Calculated properties

Within PBEsol, a substitutional Na impurity at the Li site (Na_Li) in griceite (FLi) (1 out of 16) is found to have a cell parameter a of 4.052 angstrom, an avg. dopant–NN distance (6 neighbors) of 2.140 angstrom and an atomic volume change ΔΩ/Ω0 of 3.779 %. Ga substituting for Ge (site 1 of 2) in HfZrGe2O8 (I-4) (1 in 4) was studied in PBE, where its cell parameter a equals 4.927 angstrom, its length of lattice vector c equals 10.62 angstrom, its avg. dopant–NN distance (4 neighbors) equals 1.881 angstrom and its atomic volume change ΔΩ/Ω0 equals 0.924 %. CdPbSe₂ (No. 166) was studied in PBEsol, where its cell parameter a equals 4.156 angstrom and its length of lattice vector c equals 20.26 angstrom. Pb₂STe (No. 166) was studied in PBEsol, where its cell parameter a equals 4.364 angstrom and its length of lattice vector c equals 21.42 angstrom.